Simulation summary

HSE06+SOC run on rhombohedral CuInS₂ [R3m], free carriers (electrons) finished: Seebeck coefficient α for a doping density of 1e+18/cm³ at 300 K = -67 uV/K, Seebeck coefficient α for a doping density of 1e+19/cm³ at 300 K = -92 uV/K, Seebeck coefficient α for a doping density of 1e+20/cm³ at 300 K = -31 uV/K
r2SCAN run on β-Ti₂Se, at 300 K (remark: metallic, and in good metals electrons carry most of the heat; the lattice part leaves out scattering by electrons, so may be too high) finished: a-axis lattice thermal conductivity of a single 100 nm grain = 3.5 W/mK, κL ∥ b (within one 100 nm grain) = 7.5 W/mK, c-axis κph within one 100 nm crystallite = 4.5 W/mK
r2SCAN run on LaZn5 [P6/mmm] finished: bulk resistivity at room temperature = 31.0 μΩ-cm
r2SCAN run on SiPN3 [Cc], at 300 K finished: lattice thermal conductivity κL = 97 W/mK, lattice thermal conductivity κl in the absence of isotopic disorder = 98 W/mK, polycrystalline lattice thermal conductivity (100 nm grain size) = 30 W/mK, lattice heat diffusivity = 49 mm²/s, isochoric volumetric heat capacity = 1.96 MJ/(m³ K), Cv-weighted anharmonic phonon linewidth as % of frequency = 0.34
r²SCAN+rVV10 run on shcherbinaite (V₂O₅), at 300 K finished: a-axis phonon thermal conductivity κph = 11 W/mK, κL,b = 5.8 W/mK, LTC along the c-axis = 3.8 W/mK [measured: thermal conductivity 4.4 W/(m K) (298 K)]
r2SCAN run on orthorhombic LiGe₂N₃ [Cmc2₁] (remark: signs depend on the cell's orientation) finished: SHG tensor component d31 = 4.67 pm/V, SHG tensor component d33 = -4.47 pm/V, SHG tensor component d32 = 1.75 pm/V
r2SCAN run on rhombohedral SrAl₂O(BO₃)₂ [R3̄c] (remark: without LO-TO splitting) finished: highest optical phonon frequency at Γ = 1288 cm⁻¹
HSE06+SOC run on monoclinic TiSe₃ [P2₁/m] finished: S (undoped, third-best conducting axis, 300 K) = -630 uV/K, S (undoped, third-best conducting axis, 600 K) = -338 uV/K, S (undoped, third-best conducting axis, 900 K) = -220 uV/K
r2SCAN run on rhombohedral MgGe(BO₃)₂ [R3̄] finished: Froehlich coupling parameter of the electron polaron = 2.82, polaronic binding energy of a conduction electron = 254 meV, polaron effective mass m*p (electron) = 2.1 m_0, hole Fröhlich parameter αh = 3.82, h⁺ polaron binding energy = 354 meV, hole polaron effective mass = 6.2 m_0
r²SCAN and r²SCAN+rVV10 run on SiTe [Cmc21] (remark: signs depend on the cell's orientation) finished: purely electronic Pockels coefficient r33 = 18.0 pm/V, purely electronic Pockels coefficient r23 = 4.65 pm/V, purely electronic Pockels coefficient r42 = 3.76 pm/V, purely electronic Pockels coefficient r51 = 1.53 pm/V, purely electronic Pockels coefficient r13 = 1.42 pm/V
r²SCAN+U run on trigonal RbFeMo₂O₈ [P3̄m1] finished: minimum Mo–O interatomic distance = 1.72 Å, minimum Fe–O interatomic distance = 1.99 Å, minimum Rb–O interatomic distance = 3.01 Å
r²SCAN+SOC run on hexagonal Rb₂TiF₆ [P6₃mc], hole-type charge carriers (remark: The holes are so heavy that they may hop rather than move in bands, which the calculation assumes) finished: Seebeck coefficient α for a doping density of 1e+18/cm³ at 900 K = 935 uV/K, Seebeck coefficient α for a doping density of 1e+19/cm³ at 900 K = 736 uV/K, Seebeck coefficient α for a doping density of 1e+20/cm³ at 900 K = 538 uV/K, Seebeck coefficient α for a doping density of 1e+21/cm³ at 900 K = 339 uV/K
r2SCAN run on AlB2-type YB₂ [P6/mmm] finished: mean coefficient of linear thermal expansion at 1000 K = 9.1 ppm/°C, mean coefficient of linear thermal expansion at 1300 K = 9.2 ppm/°C
PBEsol+SOC run on ThGeSe [I4/mmm] finished: ħΩ_p = 4.0 eV, square root of the mean-square Fermi velocity = 0.78 ×10⁶ m/s, total DOS at the Fermi level (both spins) = 0.24 per eV per atom, electron-phonon coupling strength = 0.47, transport electron-phonon coupling constant = 0.64, phonon energy ħω where cumulative λtr(ω) reaches λtr/2 = 8.7 meV
r²SCAN+U run on orthorhombic perovskite LaCrO₃ finished: rms vibrational amplitude of lanthanum along a single axis at T = 298 K = 0.068 Å, rms vibrational amplitude of chromium along a single axis at T = 298 K = 0.053 Å, rms vibrational amplitude of oxygen along a single axis at T = 298 K = 0.079 Å
r2SCAN run on rhombohedral ThNF [R3̄m], at 300 K finished: third-order force as a percentage of the second-order force for classical thermal displacements = 12, four-phonon percentage of the total scattering rate of heat-carrying phonons = 4, off-diagonal contribution to lattice thermal conductivity in percent = 2